Q: What does optB88-vdW//r²SCAN+rVV10 give for the reaction O-H* + HfCp2Me2 → O-Hf(C5H5)Me2* + CpH (HfCp2Me2 = bis(cyclopentadienyl)dimethylhafnium) on amorphous HfO2 surface with an OH density of 6.7 nm⁻² (supercell area of 1.19 nm²) (remark: r2SCAN+rVV10 missed its lab check on barriers; one patch of a glass that a learned potential made)?
A: The energy barrier with respect to the adsorbed state is 1.24 eV and the apparent activation energy relative to the separated reactants is -0.09 eV.

Task: estimate the ωB97M-V//r²SCAN+rVV10 result for the etch step (*O)2Si(OH)2 + HI(g) → (*O)2SiI(OH) + H2O(g) (HI replacing OH) on α-quartz SiO2(0001) with 9.7 geminal silanols per nm² (1.44 nm² cell) (remark: r2SCAN+rVV10 missed its lab check on barriers; a higher saddle may lie on the way; the saddle covers only a later part of the step).
Answer: reaction barrier with respect to the adsorbed reactant 1.20 eV, ETS relative to the separated reactants 0.95 eV and overall activation energy with desorption included, taken as the largest climb from any state to a later one 1.20 eV

Task: estimate the r²SCAN+rVV10 result for the reaction H(g) + Cl* → HCl(g) (abstraction by a radical) at a surface Si atom on chlorine-covered silicon (111) surface (surface supercell of 1.15 nm²) (remark: this method missed its lab check on barriers).
Answer: activation energy with respect to the adsorbed reactant 0.23 eV, TS energy vs. separated reactants 0.17 eV, activation energy of the reverse reaction starting from the adsorbed products 0.82 eV and overall reaction barrier, maximum energy rise from any state to a subsequent state, including product desorption 0.25 eV

Task: estimate the HSE06-D3(BJ)//r²SCAN+rVV10 with a ωB97M-V cluster correction result for the etch step (*N)2(*NH)Si(OH) + HF(g) → (*N)(*NH)SiF(OH) + *NH (HF breaking the Si-N back bond (to *N)) on OH/NH-terminated β-Si3N4(0001) (6.0 OH/nm², 6.0 NH/nm²) (in-plane cell area of 1.50 nm²) (remark: r2SCAN+rVV10 missed its lab check on barriers; the surface is metastable, as it has a lower form).
Answer: reaction barrier measured from the adsorbed initial state 1.28 eV, ETS (relative to separated reactants) 0.82 eV and reverse barrier 0.83 eV

Q: What does RPBE//r²SCAN+rVV10 give for the reaction SiH3CH3(g) → SiH3* + CH3* (dissociative adsorption) at two bonded surface atoms (bare Ge and bare Ge) on otherwise hydrogen-covered germanium (110) surface (surface supercell of 1.36 nm²) (remark: r2SCAN+rVV10 missed its lab check on barriers)?
A: The activation energy with respect to the adsorbed reactant is 1.87 eV, the TS energy vs. separated reactants is 2.05 eV, the reverse barrier is 2.52 eV and the overall reaction barrier, maximum energy rise from any state to a subsequent state is 2.05 eV.

Task: estimate the r²SCAN+rVV10 result for the reaction H(g) + Cl* → HCl(g) (abstraction by a radical) at a surface Si atom on otherwise H-passivated 4H-SiC(11-20) (H adsorbed on a neighbouring C atom, 1.07 nm² slab cell) (remark: this method missed its lab check on barriers).
Answer: activation energy with respect to the adsorbed reactant 0.47 eV, TS energy vs. separated reactants 0.40 eV, activation energy of the reverse reaction starting from the adsorbed products 0.30 eV and overall reaction barrier, maximum energy rise from any state to a subsequent state, including product desorption 0.47 eV

Q: What does rev-vdW-DF2//r²SCAN+rVV10 give for the etch step (*Ge)2(*GeH)SiF + HF(g) + H2O(g) → (*Ge)2SiF2 + *GeH2 + H2O(g) (HF breaking the Si-Ge dimer bond, with H2O as the proton's relay) on (100)-(2×1) Si0.5Ge0.5 with one H on each dimer atom (one Si at the site coordinated before the step to F at 1.61 Å and Ge at 2.38, 2.39 and 2.45 Å, 1.22 nm² simulation cell) (remark: r2SCAN+rVV10 missed its lab check on barriers; a higher saddle may lie on the way; a lower path may exist; one random arrangement of the alloy; the saddle covers only a later part of the step)?
A: The reaction barrier with respect to the adsorbed reactant is 0.85 eV and the ETS relative to the separated reactants is 0.06 eV.

Q: What does r²SCAN+rVV10 give for the reaction O-H* + Ta(NMe2)5 → O-Ta(NMe2)4* + HNMe2 (Ta(NMe2)5 = pentakis(dimethylamido)tantalum) on amorphous Al2O3 surface with an OH density of 7.2 nm⁻² (supercell area of 1.11 nm²) (remark: this method missed its lab check on barriers; crowded by its periodic images; includes a rearrangement of the surface; one patch of a glass that a learned potential made; other bonds change too; the slab has a lower form)?
A: The energy barrier with respect to the adsorbed state is 0.41 eV.